Computed values

| crystal | space group | system | functional | remark | result |
|---|---|---|---|---|---|
| (111)-oriented Ru6Nb2B surface | Fm-3m, #225 | 4.5 Å slab | DFT-HSE06 | - | density of states within about 0.2 eV of the Fermi level 0.930 states/eV per atom |
| (110)-oriented GaCuGe surface | F-43m, #216 | 10.2 Å slab | HISS+SOC | - | work function 4.60 eV |
| BiTeSe4 | P-1, #2 | two-dimensional structure, thickness of 2 layers | r2SCAN+D3(BJ) | - | calculated band gap 0.00 eV |
| CuSiO3 | Pmma, #51 | Sb-on-Cu substitution, substituted fraction x = 1/8 | DFT-HSE06 | not the ground state | net spin moment of the cell 6 μB; largest spin moment on one atom 0.787 μB |
| VMn3Ag3Se8 | R-3m, #166 | neutral Se vacancy defect (6-fold site), 30-atom host supercell | DFT-PBEsol | - | density of states within about 0.4 eV of the Fermi level 0.482 states/eV per atom; spin polarisation near the Fermi level 46.25 %; net spin moment of the cell 25.98 μB; largest spin moment on one atom 3.760 μB |
| Sc4PAsBi2 | P2/m, #10 | neutral Sc vacancy defect (next to 2 As, 3 Bi and 1 P), 32-atom host supercell, chemical potentials taken from the elemental phases | mBEEF | doubtful: it includes the strain energy of another functional's geometry | formation energy 3.38 eV |
| PdPbO2 | Imma, #74 | neutral Pb vacancy defect, 32-atom host supercell | DFT-PBEsol | - | density of states within about 0.4 eV of the Fermi level 0.333 states/eV per atom |
| YCa2SrSe4 | P2/m, #10 | neutral Ca-on-Se antisite defect (next to 3 Ca, 2 Sr and 1 Y), 32-atom host supercell | HSEsol | - | density of states within about 0.4 eV of the Fermi level 0.345 states/eV per atom |
| (110)-oriented ZnCaSrAs2 surface | Cmc2_1, #36 | 8.2 Å slab | vdW-DF3-opt2 | - | ionization potential 3.53 eV |
| TiSe2 | C2/m, #12 | - | optPBE-vdW | - | density of states within about 0.4 eV of the Fermi level 0.353 states/eV per atom |
| HfTiNi2 | P21/m | (010) surface, 5.9 Å film | r2SCAN+rVV10 | - | calculated band gap 0.00 eV |
| α-UH2O4 | - | N-on-O substitution (2-fold site), substituted fraction x = 1/24 | PBEsol+U | - | net spin moment of the cell 1 μB; largest spin moment on one atom 0.352 μB |
| MnCuNaSe2 | Cm, #8 | neutral Se interstitial, 30-atom host supercell, chemical potentials taken from the elemental phases | BEEF-vdW | doubtful: it includes the strain energy of another functional's geometry | formation energy 2.62 eV |
| (110)-oriented ordered InAs0.5Sb0.5 surface | Pmc2_1, #26 | 7.7 Å slab | DFT-r2SCAN | - | mean distance to the nearest neighbour 2.658 Å; distance between the film's outermost nuclei 5.986 Å; shortest distance between two atoms 2.564 Å |
| ordered Al1.5Ga0.5Te5 | P1, #1 | - | r2SCAN+D3(BJ) | - | volume 32.4 Å³/atom |
| TaNb2Rh3 | P4/mmm | - | optB88-vdW | - | density of states within about 0.4 eV of the Fermi level 0.816 states/eV per atom |
| (010)-oriented WSb2S surface | C2/m, #12 | 7.9 Å slab | DFT-PBEsol | - | work function 4.33 eV |
| Ga4AgBa2Ge3 | C222, #21 | Tl-on-Ga substitution (site 1 of 3), substituted fraction x = 1/12 | SCAN+rVV10 | - | density of states within about 0.4 eV of the Fermi level 0.350 states/eV per atom |
| PtBr2I2 | Cmmm, #65 | Te-on-I substitution, substituted fraction x = 1/10 | ωB97X | - | net spin moment of the cell 1 μB; largest spin moment on one atom 0.678 μB |
| YCuZn | P-62m | (10-10) surface, 6.1 Å film | DFT-HSE06 | - | density of states within about 0.2 eV of the Fermi level 0.686 states/eV per atom |
| (010)-oriented Al3InP2As2 surface | Cm, #8 | 6.0 Å slab | DFT (LDA) | doubtful: it includes the strain energy of another functional's geometry | surface energy 0.97 J/m2 |
| Ga4Mn3 | R-3m, #166 | - | HISS | - | calculated band gap 0.00 eV |
| Al3B3N3Sb2P | P31m | - | MACE-MPA-0 (machine-learned potential) | - | shear modulus (Hill average) 44.54 GPa; Young's modulus (Hill average) 115.1 GPa; highest zone-centre vibration of the computed cell 696.7 cm⁻¹; energy of mixing from AlBNP and AlBNSb in the P3m1 structure 6.964 meV/atom; Poisson's ratio (Hill average) 0.292; longitudinal speed of sound in a polycrystal 5.933 km/s |
| AlFeLa2C | P4/mmm, #123 | - | DFT-HSE06 | doubtful | bulk modulus 71 GPa |
| Ti2PtNiAl2 | P-6m2 | - | MACE-MPA-0 (machine-learned potential) | - | lowest optical phonon at the zone centre (negative if imaginary) 70.04 cm⁻¹ |
| MgCdZn4S6 | R3m | neutral Cd vacancy, 48-atom cell, from the pure elements | DFT-PBEsol | doubtful | formation energy 3.46 eV |
| ZnTi4 | I4/mmm, #139 | - | r2SCAN+rVV10+SOC | - | density of states within about 0.4 eV of the Fermi level 1.144 states/eV per atom |
| ZnCu2GeTe4 | I-4, #82 | Cd-on-Zn substitution, substituted fraction x = 1/4 | DFT-r2SCAN | - | lattice constant a 6.054 Å; lattice constant c 12.04 Å; mean distance from the doped site to its 4 nearest neighbours 2.787 Å; change in volume per atom 1.462 % |
| Al5Ni4Ru | C2/m, #12 | - | DFT-r2SCAN | - | density of states within about 0.2 eV of the Fermi level 0.470 states/eV per atom |
| (100)-oriented SnPd2BaSb surface | P4/nmm, #129 | 4.7 Å slab | DFT-r2SCAN | - | mean distance to the nearest neighbour 2.755 Å; distance between the film's outermost nuclei 2.866 Å; shortest distance between two atoms 2.659 Å |
| Hg2Cd4SSe5 | R3, #146 | Al-on-Hg substitution (site 1 of 2), substituted fraction x = 1/4 | DFT-r2SCAN | - | substitution energy -0.90 eV |
| GaNi7As2 | I4/mmm, #139 | - | DFT-HSE06 | - | calculated band gap 0.00 eV |